Calculated properties

LAK on r2SCAN geometries run on InGaZnO4 (amorphous), Ga atom (bonded to 5 O at 1.93 to 1.97 Å), quenched structure 4, no defects (remark: such values missed their lab check; a learned potential made the glass) finished: C_Q (e²qQ/h) of ⁷¹Ga = 16.7 MHz
LAK on r2SCAN geometries run on Ga2O3 (amorphous), Ga atom (bonded to 5 O; to 4 O without the defect; 3.88 Å from the defect) at an O vacancy (charge +2; the missing O was bonded to 3 Ga; nearest metals Ga at 2.1 Å, Ga at 2.4 Å, Ga at 3.0 Å, Ga at 3.2 Å and Ga at 3.5 Å) (remark: such values missed their lab check; a learned potential made the glass; the structure isn't a minimum in HSE06; includes a lasting rearrangement of the glass) finished: C_Q (e²qQ/h) of ⁷¹Ga = 17.0 MHz